First-principles data

Within r2SCAN+rVV10, Au(111) on Sr-terminated SrZrO3(010) (orthorhombic perovskite type) (remark: this method failed a lab check: a work of adhesion's change between two substrates) is found to have a work of separation of 0.80 J/m², a work of adhesion (at most twice the metal's surface energy) of 0.80 J/m² and a contact angle of 110 degrees.
Within r2SCAN+rVV10, Zn(0001) on CaO(001) (rock salt type) is found to have a spacing of 2.83 Å.
Within r2SCAN+rVV10 with HSE06 band edges, Ir(111) on LaAlO3(11−20) (rhombohedral perovskite type) is found to have an electron barrier of 2.09 eV.
Within r2SCAN with HSE06 band edges, a Hf5Si3/Si(110) stack (remark: this method failed its lab check) is found to have an electron barrier of 0.45 eV and a hole barrier of 0.67 eV.